Formula	Space group	Case	Theory	Remark	Formation energy from the elements [eV/atom]	experiment
In2NP	P3m1	-	DFT (PBE)	-	0.10	-
AgAlAs2P2	C2	-	DFT (PBE)	doubtful: it includes the strain energy of another functional's geometry	-0.09	-
4H-silicon carbide	-	started as P63mc	DFT-LDA	-	-0.27	formation enthalpy = -66.6 kJ/mol (4H)
ordered Al<sub>1.5</sub>Ga<sub>1.5</sub>N<sub>2</sub>P	Amm2	-	PET-OMAD-S (machine-learned potential)	doubtful: it includes the strain energy of another functional's geometry	-0.34	-
HgS (mercury sulfide)	P6<sub>3</sub>/mmc	-	DFT-LDA	-	-0.27	HgS (phase not stated): formation enthalpy = -13.9 kcal/mol (298 K)
PdNi	R-3m	-	DFT (PBE)	-	0.06	-
Fe<sub>16</sub>Mg<sub>6</sub>P<sub>7</sub>	Fm-3m	-	DFT (PBE)	-	-0.30	-
InBN<sub>2</sub>	Amm2	-	DFT-LDA	doubtful: it includes the strain energy of another functional's geometry	-0.22	-
AgGaTe<sub>2</sub> (silver gallium telluride)	Aem2	-	PBE+D3(BJ)	-	-0.16	AgGaTe2 (I-42d): formation enthalpy = -0.3633 eV/atom
BaAg2ZrTe4	Cmm2	-	PET-OMAD-S (machine-learned potential)	-	-0.68	-
Nb<sub>2</sub>HfGeO<sub>8</sub>	Cm	-	SevenNet-0 (machine-learned potential)	-	-2.52	-
PtTiSe<sub>2</sub>Te<sub>2</sub>	Pm	-	WC	doubtful: it includes the strain energy of another functional's geometry	-0.62	-
ordered W<sub>0.5</sub>Mo<sub>0.5</sub>NBr	P-6m2	-	LAK	doubtful: it includes the strain energy of another functional's geometry	0.35	-
FeCdCsF<sub>6</sub>	Imma	-	PBE+U	-	-2.75	-
ordered Cd<sub>0.2</sub>Mg<sub>0.8</sub>Se<sub>0.2</sub>Te<sub>0.8</sub>	R-3m	-	MACE-MPA-0 (machine-learned potential)	-	-0.78	-
Al<sub>2</sub>BiLaO<sub>6</sub>	I-42m	-	DFT (PBEsol)	doubtful: it includes the strain energy of another functional's geometry	-2.82	-